{"compound": "BiNiSn", "system": "film, in (11-20) orientation,, film thickness ~8 Å, plane indexed on the ordered lattice", "method": "DFT-HSE06", "calculated bandgap energy [eV]": 0.00}
{"compound": "(1 0 0)-oriented Al₂B₂Mn₃ surface", "space_group": "No. 65", "system": "film thickness 4.3 Å", "method": "DFT-PBEsol", "near-EF spin polarization [%]": -22.94}